First-principles data

Q: What does DFT-r2SCAN give for ZrAl2Na2S6 (C2/m, No. 12)?
A: The energy offset between the first and second valence bands is 0.05 eV.

Q: What does r2SCAN+rVV10 give for ordered CsBr0.8Cl0.2 (I4/mmm, No. 139)?
A: The energy offset between the first and second valence bands is 0.00 eV.

Task: estimate the DFT-r2SCAN result for ordered Mg0.2Zn0.8S (P3m1, No. 156).
Answer: energy offset between the first and second valence bands 0.00 eV

Task: estimate the DFT-r2SCAN result for PbNa6O5 (I4mm, No. 107).
Answer: energy offset between the first and second valence bands 0.09 eV

Q: What does DFT-r2SCAN give for CaVO2(PO4) (P21/c)?
A: The energy offset between the first and second valence bands is 0.00 eV.

Task: estimate the r2SCAN+rVV10 result for TiTl3Cl7 (Cm, No. 8).
Answer: energy offset between the first and second valence bands 0.30 eV

Q: What does DFT-r2SCAN give for Ta6Sr3Si4O26 (P-62m, No. 189)?
A: The energy offset between the first and second valence bands is 0.00 eV.

Task: estimate the DFT-r2SCAN result for YHSe (P-6m2, No. 187).
Answer: energy offset between the first and second valence bands 0.95 eV

Q: What does DFT-r2SCAN give for NaNS2O4F2 (P21/c, No. 14)?
A: The energy offset between the first and second valence bands is 0.00 eV.

Q: What does r2SCAN+rVV10 give for C6H8F5NS (P-1, No. 2)?
A: The energy offset between the first and second valence bands is 0.41 eV.

Q: What does r2SCAN+rVV10 give for CuK5O2S (P4/mmm, No. 123)?
A: The energy offset between the first and second valence bands is 0.00 eV.

Task: estimate the DFT-r2SCAN result for Ga2Sr3O5Cl2 (P212121, No. 19).
Answer: energy offset between the first and second valence bands 0.00 eV